{"formula": "(1 0 1) Al5PdCo4 surface", "sg": "P4/mmm, No. 123", "case": "film 8.3 angstroms in thickness", "xc": "BEEF-vdW", "WF [eV]": 4.29}